Calculated properties

Task: estimate the DFT (PBEsol) result for monoclinic In2Al2Se3S3 (space group C2, No. 5).
Answer: mean interatomic distance between sulfur and its 4 nearest neighbouring atoms 2.553 Å and mean interatomic distance between selenium and its 4 nearest neighbouring atoms 2.633 Å

Task: estimate the DFT (PBEsol) result for orthorhombic Zn4SeS2Te (space group Amm2, No. 38).
Answer: mean interatomic distance between sulfur and its 4 nearest neighbouring atoms 2.360 Å

Q: What does DFT (PBE) give for monoclinic AuCu2AsSeS3 (space group Cm, No. 8)?
A: The mean interatomic distance between sulfur and its 4 nearest neighbouring atoms is 2.359 Å and the mean interatomic distance between selenium and its 4 nearest neighbouring atoms is 2.513 Å.

Q: What does DFT (PBEsol) give for monoclinic Be2Zn4Te2SSe3 (space group Cm, No. 8)?
A: The mean interatomic distance between sulfur and its 4 nearest neighbouring atoms is 2.275 Å and the mean interatomic distance between tellurium and its 4 nearest neighbouring atoms is 2.517 Å.

Task: estimate the DFT (PBEsol) result for In2Al2Se5S (space group C2).
Answer: mean interatomic distance between sulfur and its 4 nearest neighbouring atoms 2.538 Å and mean interatomic distance between selenium and its 4 nearest neighbouring atoms 2.653 Å

Task: estimate the DFT (PBE) result for Li2Al2SeS3 (space group Pm).
Answer: mean interatomic distance between sulfur and its 4 nearest neighbouring atoms 2.355 Å and mean interatomic distance between selenium and its 4 nearest neighbouring atoms 2.564 Å

Task: estimate the DFT (PBEsol) result for GeSc2SeTeS2 (space group Imm2).
Answer: mean interatomic distance between sulfur and its 4 nearest neighbouring atoms 2.620 Å

Task: estimate the DFT (PBEsol) result for monoclinic Zn6TeS2Se3 (space group C2, No. 5).
Answer: mean interatomic distance between sulfur and its 4 nearest neighbouring atoms 2.340 Å and mean interatomic distance between tellurium and its 4 nearest neighbouring atoms 2.591 Å